In2Ga2Se3Te in P1, P substituting for Se (site 1 of 3), under +1% of biaxial strain in the (100) plane (on the ordered crystal's own axes), 1 in 12 | PET-OMAD-S+D3(BJ) (machine-learned potential) | substitution energy: 1.07 eV
Fe3Pt2Pd3Ni4 in P2/m | PET-OMat-S (machine-learned potential) | compression modulus: 151 GPa
Ti3Pt3Ge2Si(100) surface in I-4m2, film thickness 8.4 Å | GGA-PBE | surface formation energy: 1.94 J/m2
ZrAsBr in P3m1, 2D form, layer count 3 | HSE06@PBE (remark: doubtful: differences from other cells or methods may come from unequal k-meshes, smearings or other settings) | calculated VBM–CBM gap: 0.89 eV
BiSbSe3 in R3m | PET-OMAD-S+D3(BJ) (machine-learned potential) | arithmetic mean of the Voigt and Reuss shear moduli: 24.90 GPa | VRH-averaged elastic modulus E: 63.95 GPa | c11: 81.53 GPa | c12: 27.27 GPa | c13: 39.25 GPa | c33: 69.58 GPa
Mn3Sn in P63/mmc, (0001) surface, 6.4 Å film | GGA-PBEsol | nearest-neighbor distance averaged over all atoms: 2.531 angstrom | film thickness t from the outermost nuclear positions: 4.736 angstrom | minimum distance between any two atoms: 2.476 angstrom
In2GaAsSb2(010) surface in Imm2, film thickness 6.6 Å | GGA-PBEsol | surface formation energy: 0.53 J/m2
AlIn3P2AsSb in Pm | GGA-PBEsol | calculated energy separation between the highest filled and lowest empty states: 0.000 eV
GeCrTe3 in R-3, 2D form, layer count 2 | r2SCAN+rVV10 | EA: 4.59 eV
Sn2PtS2Se4 in Cm, 2D form, 1-layer-thick film | rev-vdW-DF2 | EA: 4.88 eV
Hf3Rh3Si2Ge in P-6 | PET-MAD-S 1.6 (machine-learned potential) (remark: doubtful: the cell and its end members may not have kept one structure) | excess enthalpy over a mechanical mixture of P-62m HfRhGe and P-62m HfRhSi: -7.521 meV/atom
InGaAlN3 in P3m1 | HSE06@PBE | calculated minimum direct energy gap: 1.768 eV
GeSi7 in Pmm2, tin at the germanium position, substitution level 1/4 | HSE06@PBE | calculated widest DOS gap near the Fermi level EF: 0.999 eV | calculated energy separation between the highest filled and lowest empty states: 0.999 eV
SnCd2Se2Te(11-20) surface in P-3m1, film thickness 6.3 Å | GGA-PBEsol | electron work function: 4.56 eV
ZrWSi in P-62m | PET-OMat-S (machine-learned potential) | heat of formation: -0.56 eV atom⁻¹
lithium gallium oxide(110) surface in P4/mmm, film thickness 6.4 Å | MACE-MPA-0 (machine-learned potential) | surface formation energy: 0.34 J/m2
In2Sb2Se3Te3 in Cm | PBE+D3(BJ) (remark: doubtful) | near-Fermi-level density of states (DOS, window half-width ≈ 0.2 eV): 0.091 states/eV per atom
Cd3Zn2S5 in Cm | PET-OMAD-S (machine-learned potential) | heat of formation: -0.70 eV atom⁻¹
CoFe(010) surface in Cmme, film thickness 7.9 Å | GGA-PBEsol | net spin moment: 2.18 Bohr magnetons per atom
Sb2S2Te in C2/m | PBE+D3(BJ) | ω_max(Γ) of the simulation cell: 255.6 cm^-1
NbW2CN2(11-20) surface in P-6m2, film thickness 5.8 Å | LDA | near-Fermi-level density of states (DOS, window half-width ≈ 0.2 eV): 0.492 states/eV per atom
WMoS4 in P-6m2, tantalum at the tungsten position, substitution level 1/4 | PET-OMat-S+D3(BJ) (machine-learned potential) | substitution energy: -0.78 eV
scandium orthoaluminate in R-3 | SevenNet-l3i5 (machine-learned potential) | minimum optical phonon frequency ω_min at the Γ point (imaginary modes negative): 219.7 cm^-1
NbSiC2 in P63mc, neutral Nb interstitial, 32-atom cell, from the pure elements | PET-OMat-S (machine-learned potential) | defect formation energy: 2.19 eV
AlBNSb(11-20) surface in R3m, film thickness 6.8 Å | PET-OMat-S (machine-learned potential) | surface formation energy: 0.41 J/m2
TaNbS2Se2 in P3m1 | GGA-PBEsol (remark: doubtful) | near-Fermi-level density of states (DOS, window half-width ≈ 0.4 eV): 0.667 states/eV per atom
WMo2(001) surface in Fmmm, film thickness 20.0 Å | WC | near-Fermi-level density of states (DOS, window half-width ≈ 0.2 eV): 0.695 states/eV per atom
NaAlTe2 in Amm2, neutral Al-on-Te antisite (4-fold site), 36-atom cell | r2SCAN+D3(BJ) | near-Fermi-level density of states (DOS, window half-width ≈ 0.4 eV): 0.363 states/eV per atom
Hf3Zr2N5 in C2/m, neutral vacancy on the nitrogen sublattice (next to 3 Hf and 3 Zr), 30-atom supercell | r²SCAN | near-Fermi-level density of states (DOS, window half-width ≈ 0.4 eV): 0.330 states/eV per atom
Sr2SnS4 in Ama2, neutral vacancy on the strontium sublattice (6-fold site), 28-atom supercell | GGA-PBEsol | total magnetic moment per cell: 2 μB | maximum atom-resolved spin moment: 0.473 μB
Mg2SnSiN4 in C2, germanium at the silicon position, substitution level 1/4 | MACE-MPA-0+D3(BJ) (machine-learned potential) | substitution energy: 2.36 eV
rhombohedral nickel subsulphide(0001) surface, film thickness 7.0 Å | r²SCAN | electron work function: 5.35 eV